- BaCaCuZn4Ge3 (space group P-4m2), under biaxial strain of +1.5% in the (001) plane: DFT-r2SCAN electronic density of states near the Fermi level (within about 0.4 eV) 0.318 states/eV per atom, strain energy per atom 2.352 meV per atom, mean in-plane normal stress in the tension-positive convention 1.188 GPa
- Au8Zn2In (space group C2/m): WC electronic density of states near the Fermi level (within about 0.4 eV) 0.271 states/eV per atom
- Sn2WMoSe8 (space group P3m1), strained +6.75% in shear between [0001] and [1-100]: DFT (LDA) electronic density of states near the Fermi level (within about 0.4 eV) 0.292 states/eV per atom
- ZrTiSi2 (space group Pmm2), at p = 3 GPa: DFT-PBEsol electronic density of states near the Fermi level (within about 0.4 eV) 0.553 states/eV per atom
- Ti2MoRh (space group Fm-3m): rSCAN electronic density of states near the Fermi level (within about 0.4 eV) 0.782 states/eV per atom
- Si2CGe (space group Cm), -0.75% biaxial strain in the (001) plane: DFT-PBEsol electronic density of states near the Fermi level (within about 0.4 eV) 0.163 states/eV per atom, strain energy per atom 1.210 meV per atom, mean in-plane normal stress in the tension-positive convention -1.572 GPa
- ReNb2WSe8 (space group P-6m2): mBEEF electronic density of states near the Fermi level (within about 0.4 eV) 0.535 states/eV per atom
- CV2 (space group Pbcn), uniaxially strained by +2% along [100]: DFT-r2SCAN electronic density of states near the Fermi level (within about 0.4 eV) 0.604 states/eV per atom, strain energy per atom 4.337 meV per atom, uniaxial stress σ (positive in tension) 6.465 GPa
- VNiSi (space group Pnma): DFT-r2SCAN electronic density of states near the Fermi level (within about 0.4 eV) 0.724 states/eV per atom
- CoO (space group F-43m), spins parallel: WC electronic density of states near the Fermi level (within about 0.4 eV) 1.120 states/eV per atom, spin polarisation in the vicinity of the Fermi level 12.96 %, highest spin moment of any atom 1.587 μB; vs experiment: CoO (NaCl type): ordered moment = 3.8 μB (for Co, low temperature, type 2 structure, moment 11.5 deg from [001], neutron diffraction)
- Sr3Ag2Zn2P4 (space group P-3m1), under biaxial strain of +2.4% in the (10-10) plane: LAK electronic density of states near the Fermi level (within about 0.4 eV) 0.047 states/eV per atom
- PbSi4C (space group P3m1): rev-vdW-DF2 electronic density of states near the Fermi level (within about 0.4 eV) 0.197 states/eV per atom
- FeCoNi6B4 (space group Amm2), at 8 GPa: DFT-r2SCAN electronic density of states near the Fermi level (within about 0.4 eV) 0.638 states/eV per atom, spin polarisation in the vicinity of the Fermi level -31.47 %, highest spin moment of any atom 2.613 μB
- In3NAsSb (space group Cm), Cm ordering, 67% unlike pairs: DFT-PBEsol electronic density of states near the Fermi level (within about 0.4 eV) 0.198 states/eV per atom, energy relative to the Cm ordering with 33% unlike pairs -71.03 meV per atom
- NbAl2Co (space group I4/mmm), non-spin-polarized: DFT-r2SCAN electronic density of states near the Fermi level (within about 0.4 eV) 1.076 states/eV per atom
- Zr2WReS8 (space group Pmm2), +4.5% shear strain between [100] and [001]: vdW-DF3-opt2 electronic density of states near the Fermi level (within about 0.4 eV) 0.428 states/eV per atom, strain energy per atom 5.170 meV per atom, shear stress 1.911 GPa
- Ni3P (space group I-4): AM05 electronic density of states near the Fermi level (within about 0.4 eV) 0.650 states/eV per atom
- NiBi2O6 (space group P42/mnm), AFM, alternating (001) planes: BEEF-vdW electronic density of states near the Fermi level (within about 0.4 eV) 0.356 states/eV per atom, highest spin moment of any atom 1.384 μB
- SrCuZnAs2 (space group C2): vdW-DF2 electronic density of states near the Fermi level (within about 0.4 eV) 0.359 states/eV per atom
- NbIrGe (space group P-42m): optB86b-vdW electronic density of states near the Fermi level (within about 0.4 eV) 0.310 states/eV per atom
- Pd8Sn3 (space group C2/m), +4.5% [100] uniaxial strain, lateral dimensions fixed: DFT-PBEsol (remark: doubtful: the average over energy may be far from the value at the Fermi level itself, and can even change the other way) electronic density of states near the Fermi level (within about 0.4 eV) 0.477 states/eV per atom
- Cu4Ag2Al9 (space group C2/m), uniaxially strained by -0.75% along [010]: DFT-r2SCAN electronic density of states near the Fermi level (within about 0.4 eV) 0.298 states/eV per atom, strain energy per atom 0.349 meV per atom, uniaxial stress σ (positive in tension) -0.855 GPa
- Fe7Co3PdNi3 (space group P4mm): DFT-PBEsol electronic density of states near the Fermi level (within about 0.4 eV) 0.993 states/eV per atom, spin polarisation in the vicinity of the Fermi level -44.77 %, highest spin moment of any atom 2.770 μB
- WMoCo8Al2 (space group P3m1): DFT-PBEsol electronic density of states near the Fermi level (within about 0.4 eV) 1.365 states/eV per atom, spin polarisation in the vicinity of the Fermi level -4.67 %, G_Hill 98.84 GPa, Hill Young's modulus EH 262.2 GPa, elastic stiffness constant C11 426.5 GPa, elastic stiffness constant C12 170.1 GPa
- MnCoP2 (space group P4/mmm), at p = 6 GPa: DFT (LDA) electronic density of states near the Fermi level (within about 0.4 eV) 0.804 states/eV per atom
- In2BPAs2 (space group Pm): DFT-r2SCAN electronic density of states near the Fermi level (within about 0.4 eV) 0.066 states/eV per atom
- CoAlSn (space group Pnma): vdW-DF-C09 electronic density of states near the Fermi level (within about 0.4 eV) 0.569 states/eV per atom
- Fe3Au8 (space group C2/m): DFT-r2SCAN electronic density of states near the Fermi level (within about 0.4 eV) 0.518 states/eV per atom, spin polarisation in the vicinity of the Fermi level -49.31 %, G_Hill 31.99 GPa, Hill Young's modulus EH 89.76 GPa, highest spin moment of any atom 3.425 μB, isotropic Poisson ratio (VRH) 0.403
- W2Ir4CuNi (space group P4/nmm), under biaxial strain of +1.5% in the (001) plane: DFT-PBEsol electronic density of states near the Fermi level (within about 0.4 eV) 0.669 states/eV per atom, strain energy per atom 7.240 meV per atom, mean in-plane normal stress in the tension-positive convention 5.518 GPa
- picotpaulite (Fe2TlS3): DFT-PBEsol electronic density of states near the Fermi level (within about 0.4 eV) 0.589 states/eV per atom
- TiGa12 (space group Im-3): BEEF-vdW electronic density of states near the Fermi level (within about 0.4 eV) 0.500 states/eV per atom
- ReSnTeS2Se (space group Cm), under biaxial strain of +3% in the (010) plane: OFR2 electronic density of states near the Fermi level (within about 0.4 eV) 0.410 states/eV per atom